Calculated properties

When an atomically thin sheet of VSe$_{5}$ [Cmcm] (1 layer) is calculated with MS-B86bl, the computed band gap is 0.00 eV.

When the (101) surface plane of V$_{3}$Cr$_{2}$Ru [P4/mmm] (5.5 Å film) is calculated with DFT (LDA) (remark: doubtful: it includes the strain energy of another functional's geometry), the surface energy is 3.80 J/m².

We ran r2SCAN+rVV10 on the (010) surface of Fe2CoNi3 [Cmmm] (20.9 Å film) and found that its density of states within about 0.2 eV of the Fermi level is 0.625 states/eV per atom, its spin polarisation near the Fermi level is -53.30 % and its largest spin moment on one atom is 3.254 μB.

When Ni$_{3}$GeSi [P$\bar{6}$m2] is calculated with DFT (PBEsol), the lowest optical phonon at the zone centre (negative if imaginary) is 133.8 cm⁻¹.

When V substituting for Zr in ZrTe [P-6m2] (1 in 18) is calculated with BLYP, the density of states within about 0.4 eV of the Fermi level is 0.411 states/eV per atom, the spin polarisation near the Fermi level is 17.73 %, the net spin moment of the cell is 1.182 μB and the largest spin moment on one atom is 2.219 μB.

When the (010) surface of Hf2ZrIn3 [Cmmm] (13.1 Å film) is calculated with hybrid DFT (HSE06), the computed band gap is 0.00 eV.

We ran optPBE-vdW on the (010) surface plane of ferrous pyrophosphate [C2/m] (8.0 Å film) (remark: doubtful: the cells may differ in a second way, such as a distortion that only some of them made, so their differences needn't come from the stated change) and found that its ionization energy is 4.62 eV.

We ran MACE-MPA-0 (machine-learned potential) on the point defect $\mathrm{Br_{S}}$ (4-fold site) in lacunar spinel V$_{4}$AlS$_{8}$ [F$\bar{4}$3m] (1 in 16) and found that its substitution energy is 0.12 eV.